crystal  case  functional  remark  result
substitutional Fe on an Ga site near the amorphous Al$_2$O$_3$/amorphous InGa$_3$Zn$_2$O$_8$ interface  0.4 Å from interface 1 in a-InGa$_3$Zn$_2$O$_8$, coordinated by 4 O  r2SCAN meta-GGA  one site in one model; one charge is only metastable; the glass itself may hold the carrier  0/-1 trap level above the valence band edge of amorphous InGa$_3$Zn$_2$O$_8$ 2.53 eV
interstitial O near the interface of amorphous HfO2 on amorphous InGa3Zn2O8  1.1 Å into the amorphous InGa3Zn2O8 from interface 1, bonded to 1 Hf + 1 O at charge +2, bonded to 1 Ga + 1 Hf + 1 In at charge -2  HISS  one site in one model; the same calculation in HSE06 missed its lab check  +2/+1 trap level above the valence band edge of amorphous InGa$_3$Zn$_2$O$_8$ 1.95 eV; +1/0 trap level above the valence band edge of amorphous InGa$_3$Zn$_2$O$_8$ 1.74 eV